Calculated properties

Q: What does GGA-PBE give for the (100) surface plane of O4 Si1 Ti1 (space group Cmmm, no. 65) (film 9.4 angstroms in thickness)?
A: The surface energy is 0.69 J m⁻².

Experiment gives GaTe (C2/m) an ionisation energy of 4.95 eV.
Task: estimate the rev-vdW-DF2 result for a 2D sheet of ε-GaTe (1-layer).
Answer: ionization energy 5.51 eV

Q: What does GGA-PBE give for the (110) surface of Mn2ZnAl (space group P4/mmm) (3.8 Å film)?
A: The E$_{vac}$ − E$_{F}$ is 4.09 eV.

Q: What does MACE-MPA-0 (machine-learned potential) give for the (100) surface plane of Co1 Ni1 Si2 (space group P2$_{1}$, no. 4) (film 13.4 angstroms in thickness)?
A: The surface energy is 1.96 J m⁻².

Q: What does GGA-PBE give for corundum-type V$_{2}$O$_{3}$ (remark: doubtful)?
A: The electronic DOS in a window of about ±0.2 eV centered on the Fermi energy is 0.319 states/eV per atom and the degree of spin polarisation around E$_{F}$ is 41.68 %.

Task: estimate the LAK result for Rh3 Ti2 Zn3 (space group Fmmm, no. 69) (remark: doubtful: it includes the strain energy of another functional's geometry).
Answer: mixing enthalpy with respect to Pm$\bar{3}$m TiRh$_{3}$ and Pm$\bar{3}$m TiZn$_{3}$ -144.2 meV atom⁻¹

Task: estimate the rev-vdW-DF2 result for a 2D sheet of Bi2 Pb1 Se4 (space group R$\bar{3}$m, no. 166) (1-layer).
Answer: ionization energy 6.15 eV

Q: What does r²SCAN give for Bi1 Cs1 Mo2 O8 (space group P$\bar{3}$m1, no. 164)?
A: The lattice parameter along the a axis is 6.077 Å, the c lattice constant is 8.267 Å, the volumetric mass density is 4.157 g/cm³, the average nearest-neighbor distance is 1.931 Å and the mean interatomic distance between molybdenum and its 4 nearest neighbouring atoms is 1.771 Å.

Q: What does GGA-PBE give for the (001) surface plane of low cristobalite (SiO$_{2}$) (film 7.1 angstroms in thickness)?
A: The average nearest-neighbor distance is 1.589 Å, the distance between the top and bottom atomic planes of the slab is 6.305 Å and the minimum atomic pair distance r$_{min}$ is 1.527 Å.

Q: What does r²SCAN give for Ge1 Si3 Sn2 (space group Imm2, no. 44)?
A: The electronic DOS in a window of about ±0.2 eV centered on the Fermi energy is 0.036 states/eV per atom.

Task: estimate the r²SCAN result for the (100) surface plane of Pb1 Se5 Sn4 (space group I4/mmm, no. 139) (film 4.2 angstroms in thickness).
Answer: surface energy 0.15 J m⁻²

Task: estimate the GGA-PBE result for a Pb dopant on a Ti site in S1 Se1 Ti2 (space group Imm2, no. 44) (1 out of 16).
Answer: substitution energy E$_{sub}$ 4.65 eV

Q: What does GGA-PBE give for a neutral missing Cd atom (site 2 of 5) in Cd5 S1 Te4 (space group Cm, no. 8) (30-atom supercell, referenced to the pure elements)?
A: The defect formation enthalpy ΔH$_{f}$ is 2.69 eV.

Q: What does DFT-LDA give for Ag1 Li2 Sn1 (space group Fm$\bar{3}$m, no. 225)?
A: The electronic DOS in a window of about ±0.4 eV centered on the Fermi energy is 0.308 states/eV per atom.

Task: estimate the r²SCAN result for neutral Si on the Ge site (site 7 of 7) in Ge7 Si1 (space group P3m1, no. 156) (32 atoms/cell).
Answer: computed largest gap near E$_{F}$ 0.339 eV and computed gap between the highest occupied and lowest unoccupied levels 0.339 eV

Task: estimate the GGA-PBEsol result for the (010) surface plane of Mo1 W3 (space group Cmmm, no. 65) (film 8.9 angstroms in thickness).
Answer: electronic DOS in a window of about ±0.2 eV centered on the Fermi energy 0.704 states/eV per atom

Task: estimate the r²SCAN result for Ag1 Au2 Cu1 Na12 O8 (space group Amm2, no. 38).
Answer: heat of formation -1.19 eV/atom

Q: What does GGA-PBEsol give for the (10-10) surface of SnC (space group P63mc) (9.2 Å film, hydrogen-capped)?
A: The computed band-gap energy is 1.74 eV.

Q: What does DFT-LDA give for the (110) surface of CaH2 (space group Fm-3m) (22.8 Å film)?
A: The E$_{vac}$ − E$_{F}$ is 2.72 eV.

Q: What does PET-MAD-S 1.6 (machine-learned potential) give for Tl4Al4P4SbAs3 (space group P3m1)?
A: The maximum zone-centre vibrational frequency of the computational cell is 358.7 cm-1 and the mixing enthalpy with respect to P3m1 TlAlPAs and P3m1 TlAlPSb is 5.939 meV atom⁻¹.

Q: What does DFT-LDA give for a 2D sheet of Ge1 Pb2 S4 Sn1 (space group Pm, no. 6) (2 ML) (remark: doubtful)?
A: The E$_{vac}$ − E$_{F}$ is 2.99 eV.

Q: What does GGA-PBEsol give for a Li dopant on an Ag site (site 1 of 5) in Ag5 Cu1 Sn2 (space group Pm, no. 6) (1 out of 20)?
A: The electronic DOS in a window of about ±0.4 eV centered on the Fermi energy is 0.268 states/eV per atom.

Task: estimate the HSE result for a 2D sheet of Al1 Ga1 S1 Se1 (remark: doubtful).
Answer: electron affinity 3.27 eV

Q: What does MACE-MPA-0 (machine-learned potential) give for a neutral missing O atom (next to 2 Al, 1 Ga and 1 In) in Al2 Ga1 In1 O6 (space group Cm, no. 8) (30-atom supercell, referenced to the pure elements)?
A: The defect formation enthalpy ΔH$_{f}$ is 4.89 eV.